PBE0-D3(BJ)/SMD//B3LYP-D4 with no outer waters run on reaction of [Co(H2O)6]²⁺ with C3H2O4²⁻ in water to give [Co(C3H2O4)(H2O)4] and 2 H2O, ligand, in any protonation state: malonate (remark: the same calculation in ωB97M-V/SMD missed its lab check; the method's mean absolute error on like measurements is 8.8 log units) finished: log10 K_assoc at T = 25 °C = 13.0